Calculated properties

Q: What does r2SCAN-D4//ωB97X-D3(BJ) give for the gas-phase dissociative electron attachment e⁻ + As(CF3)3 → As(CF3)2 + CF3⁻ (remark: not checked against measurements)?
A: The Eth (thermochemical, 0 K) is 0.96 eV.

Task: estimate the r2SCAN+rVV10 result for the etch step *Ga + *OH + HF(g) + H2O(g) → *Ga-F + H2O(g) + H2O(g) (HF turning OH into H2O, with H2O as the proton's relay) on (10-10) surface of GaN with one OH bonded to each outermost gallium atom and one H to each outermost nitrogen atom (0.99 nm² surface cell) (remark: not checked against measurements).
Answer: activation energy from the adsorbed state 0.24 eV, energy of the transition state with respect to the infinitely separated reactants -1.14 eV, reverse activation energy relative to the adsorbed products 0.32 eV and maximum energy increase from any state to any later state along the reaction path, counting desorption 1.21 eV